Computed values

With r2SCAN+rVV10, we obtain for C8H11N7O5 (P-1, triclinic) an electron band mass of 12.00 m₀.
With r2SCAN meta-GGA, we obtain for the 193Ir Mössbauer spectrum of ScIr6Al5 (Immm) a mean IS (vs. metallic Ir) of -0.37 mm/s.
With r2SCAN meta-GGA, we obtain for Ba2LaRhO6 (Fm-3m, cubic) an optical reflectivity R at 450 nm of 12 %, an optical reflectivity R at 550 nm of 8 %, an optical reflectivity R at 633 nm of 31 % and an optical reflectivity R at 650 nm of 30 %.
Calculations on ordered SrMg1.5Zn0.5 (R-3m, rhombohedral) with r2SCAN meta-GGA yield a strontium 4d density of states at the Fermi energy per eV per strontium atom of 1.22 and a zinc 3d density of states at the Fermi energy per eV per zinc atom of 0.005.